First-principles data

According to transition-state theory on optB88-vdW//r2SCAN+rVV10 (no better than guessing on published processes), the initial uptake of Mo(CO)6 with no inhibitor on bare NiSi(010), in the setting Pnma, whose b is the shortest axis versus amorphous SiO2 with 4.1 OH per nm² (precursor pressure at the surface 10 Pa) (remark: r2SCAN+rVV10 missed its lab check on sticking probabilities; first steps on ideal surfaces, not a film's selectivity; one patch of a glass that a learned potential made; the slab has a lower form; this approach missed its lab check on selectivity) has a lg of the uptake rate on NiSi(010) relative to that on SiO₂, at 150 °C of 4.0, a lg of the uptake rate on NiSi(010) relative to that on SiO₂, at 250 °C of 3.2 and a lg of the uptake rate on NiSi(010) relative to that on SiO₂, at 350 °C of 2.0.